Simulation summary

formula	space group	method	remark	formation energy [eV/atom]
AgNb3O8	C2/c	r2SCAN+D3(BJ)	-	-2.56
SnBa4Ge3O12	P1	HSE06	-	-2.29
PbSn4GeS2Te4	Cm	r2SCAN	-	-0.30
Mg3PCl3	Pm-3m	PBEsol	-	-1.43
Ti4Ta2C3N3	P3m1	HSE06	-	-1.17
lithium lutetium sulfide LiLuS2	R-3m	r2SCAN	-	-2.11
Ag3Cu2 intermetallic	C2/m	r2SCAN	-	0.12
CuAu2PSe4	I-4	MS-PBEl	-	0.08
Y2ZrRh3 intermetallic	P-3m1	r2SCAN+SOC	-	-0.85
CsH2PO3S	Cm	TPSS	doubtful: it includes the strain energy of another functional's geometry	-1.49
Ba2AuTlO4	P4/mmm	LDA	doubtful: it includes the strain energy of another functional's geometry	-1.75
Na2ZnSnTe4	I-4	MACE-MPA-0 (machine-learned potential)	-	-0.55
Zr5VNb6 intermetallic	Imm2	r2SCAN	-	0.11
Mo3Ni	Pm-3n	LDA	doubtful: it includes the strain energy of another functional's geometry	0.02
YRbSeTe	R3m	LDA	-	-1.70
half-Heusler magnesium silver antimonide	-	r2SCAN	-	-0.27
YCu2Ag2Zn2 intermetallic	Imm2	PBEsol	-	-0.19
AlGaIn2AsSb3	Cm	HSE06	-	-0.28
chromium aluminum indium boride Cr4AlInB4	C2/m	HSE06	-	0.13
SrAlSi	I41md	PBEsol	-	-0.39
Al4N3P	P3m1	HSE06	doubtful: it includes the strain energy of another functional's geometry	-1.04
barium tin oxide BaSn2O3	C2/c	BEEF-vdW	-	-1.92
Sr2CaAg intermetallic	P4mm	PBEsol+D3(BJ)	doubtful: it includes the strain energy of another functional's geometry	-0.07
LuFClI	R3m	PBEsol+D3(BJ)	-	-2.79
tin ruthenium germanide SnRuGe	F-43m	revTPSS	-	-0.01
SrBaRbO6Br	R3m	r2SCAN	-	-1.37
SrEuSb2As2	Pm	r2SCAN	-	-0.92
Sb2OSTe	C2/m	r2SCAN+D3(BJ)-ATM	-	-0.61
Hg2Cd2S3Te	Pm	PBEsol	-	-0.36
Pb2SeBr2	R-3m	r2SCAN+rVV10	-	-1.00
CuCs5O2Te	P4/mmm	PBEsol	-	-1.07
lanthanum indium nitride LaInN	P4/nmm	LDA	doubtful: it includes the strain energy of another functional's geometry	-0.75